Simulation summary

At the r²SCAN level, In substituting for Hg in Cu2HgSiSSe3 (space group Cm) (12.5% In) shows a lattice parameter a of 8.071 Å, a cell parameter along the b axis of 8.091 Å, a c-axis lattice parameter of 6.650 Å, an avg. dopant–NN distance (4 neighbors) of 2.653 Å and a relative variation of the volume per atom of 0.408 %.

At the HSE level, the MnAuAg(110) surface (space group I4mm, #107) (11.7 Å film) shows a calculated E_gap of 0.00 eV.

At the r²SCAN level, RhAl2 (space group P-62m, #189) shows a V/N of 14.3 Å³ per atom.

At the GGA-PBEsol level, the Ta_{Nb} defect (site 1 of 2) in ZrNb2WN4 (space group P3m1, #156) (1 in 8) shows a near-Fermi-level density of states (DOS, window half-width ≈ 0.4 eV) of 0.314 states/eV per atom.

According to r²SCAN, the Au_{Nb} defect in niobium subcarbide (Nb2C) (space group P-3m1, #164) (1 in 18) has a near-Fermi-level density of states (DOS, window half-width ≈ 0.4 eV) of 0.381 states/eV per atom.

According to PET-OMat-S (machine-learned potential), Sc5HfZn6 (space group Cmmm) has a modulus of rigidity (Hill average) of 39.42 GPa, a Hill Young's modulus E_H of 101.5 GPa, a Poisson's ratio ν_H in the Hill approximation of 0.287, a polycrystalline longitudinal sound velocity of 4.734 km/s, an aggregate shear-wave velocity V_S of 2.586 km/s and a Debye temperature from elastic constants of 323.6 K.

According to r²SCAN, the neutral V_{Cu} defect (site 2 of 3) in ordered SrCu2As0.5Sb1.5 (space group P-4m2, #115) (30-atom cell) has a mean outward relaxation of the nearest neighbours around the defect of -0.013 Å and a displacement d_max of the most displaced host atom of 0.058 Å.

At the LDA level, ordered Y3Au2Al0.5Ga0.5 (space group I4/mmm, #139) shows a near-Fermi-level density of states (DOS, window half-width ≈ 0.4 eV) of 0.671 states/eV per atom.

At the BEEF-vdW level, the neutral As_{Fe} defect in FeZrAs2 (space group P4/nmm, #129) (32-atom cell, from the pure elements) (remark: doubtful: it includes the strain energy of another functional's geometry) shows a formation energy E_f of 2.72 eV.

According to HSE, ordered Pb2SnSTe1.5Se0.5 (space group Cm, #8) has a calculated E_gap of 0.81 eV.

According to r2SCAN+D3(BJ)-ATM, the P_{O} defect (site 1 of 4) in La3ScO6 (space group Cmc2_1, #36) (1 in 24) has an energy of substitution of 7.00 eV.

According to PET-OMat-S (machine-learned potential), the TiNbWAl(110) surface (space group P4mm, #99) (4.6 Å film) has a surface energy per unit area of 2.12 J/m².

According to HSE, Ba2CN2BrCl (space group P1) has a conduction-band effective mass of 0.45 m_e.

At the r2SCAN+SOC level, the neutral V_{In} defect (site 1 of 2) in In2AlBSb4 (space group P1, #1) (32-atom cell) shows a near-Fermi-level density of states (DOS, window half-width ≈ 0.4 eV) of 0.232 states/eV per atom.

At the r²SCAN level, the Ni8Sb(101) surface (space group I4/mmm, #139) (12.9 Å film) shows a near-Fermi-level density of states (DOS, window half-width ≈ 0.2 eV) of 1.115 states/eV per atom, a spin polarisation in the vicinity of the Fermi level of -60.35 % and a maximum local spin moment of 0.636 μB.

According to r2SCAN+D3(BJ)-ATM, the ordered Hf0.5Zr0.5Cu3(11-20) surface (space group R-3, #148) (3.7 Å film) has a workfunction of 4.69 eV.